DFT results

Al7Ge8SbO28 in P1, gap: HSE06, wavelength: 589, thickness: 500 by an independent-particle absorption spectrum (r2SCAN, shifted to HSE06's gap) → calculated energy of the absorption threshold above the fundamental gap 0.23 eV, optical constant n at 589 nm 1.77, birefringence value (Δn) at λ = 589 nm 0.045